DFT results

Al2GeTc2 (No. 156) | DFT (r2SCAN) | calculated bandgap 0.0 eV
BaHf2O6Sn (No. 160) | hybrid DFT (HSE06) | calculated bandgap 4.4 eV